At the DD-PBE0 on HSE06 geometries level, the (Fe_Ga + Li_Ga) complex in wurtzite GaN (charge -1, spin 3, about Cs symmetry, nucleus: Ga with 4 N at 1.92 to 1.95 Å, 5.23 Å from the atom with the most spin) (remark: a state with opposed spins is lower; not HSE06's ground state) shows a ⁶⁹Ga quadrupolar coupling constant CQ of 13.4 MHz and a N↑ − N↓ in the atom's Voronoi cell of -0.003 electrons.